DFT results

rev-vdW-DF2 gives adsorbed H atom on CoSi₂(110) with mixed Co–Si termination a shortest H–Co bond length between adsorbate and surface of 1.64 Å and a shortest H–Si bond length between adsorbate and surface of 1.67 Å.

rev-vdW-DF2 gives Co(iPr-dad)2 adsorbed on Co/Si-terminated CoSi(100) (iPr-dad: 1,4-diisopropyl-1,4-diazabutadiene) (remark: an adsorbed state has a lower form, perhaps behind a barrier) a shortest H–Co bond length between adsorbate and surface of 1.82 Å, a shortest N–Si bond length between adsorbate and surface of 2.05 Å, a shortest C–Co bond length between adsorbate and surface of 2.03 Å, a max. C-C bond length (adsorbate) of 1.53 Å, a longest cobalt-nitrogen bond length in the adsorbate of 1.97 Å and a longest carbon-nitrogen bond length in the adsorbate of 1.50 Å.